Ru2ZnGe [P4/mmm], (110) surface, 4.2 Å film by r2SCAN => surface energy γ 1.87 J/m^2
Ti<sub>4</sub>MoN<sub>5</sub> [C2/m], neutral titanium monovacancy (V<sub>Ti</sub>) (site 2 of 2), 30-atom cell by r2SCAN => mean radial shift ⟨Δr⟩ of the defect's first neighbours (negative if inward) 0.063 Å, largest displacement of a host atom 0.114 Å
AgTlSe<sub>2</sub> (11-20) surface [R3m], 6.5 Å film by PBEsol+D3(BJ) => E<sub>vac</sub> − E<sub>VBM</sub> 5.28 eV
ordered HfGe<sub>0.5</sub>Si<sub>0.5</sub>O<sub>4</sub> [I-4], neutral antisite silicon on the hafnium sublattice (Si<sub>Hf</sub>) (site 1 of 2), 24-atom cell, from the pure elements by RPBE (remark: doubtful: it includes the strain energy of another functional's geometry) => ΔE<sub>f</sub> 5.22 eV